According to r2SCAN+rVV10, monoclinic GeV2O7 (space group P2_1/c) has a mass density of 4.88 g/cc, an energy relative to competing phases of 19 meV per atom and a cohesive energy of 5.69 eV atom⁻¹.